When palladium dioxide (PdO$_2$) (P6$_3$mc) (for T = 300 K) is calculated with r²SCAN+rVV10, the frequency below which heat is carried (50%) is 136 cm-1 and the frequency below which heat is carried (90%) is 237 cm-1. We ran r²SCAN+rVV10 on K$_4$BeP$_2$ (R$\bar{3}$m) (for T = 300 K) and found that its frequency below which heat is carried (50%) is 43 cm-1 and its frequency below which heat is carried (90%) is 109 cm-1. When SrMg$_2$As$_2$ (P$\bar{3}$m1) (for T = 300 K) is calculated with r²SCAN+rVV10, the frequency below which heat is carried (50%) is 75 cm-1 and the frequency below which heat is carried (90%) is 123 cm-1. We ran r²SCAN on platinum manganese (MnPt) (P4/mmm) (for T = 600 K) and found that its frequency below which heat is carried (50%) is 71 cm-1 and its frequency below which heat is carried (90%) is 140 cm-1.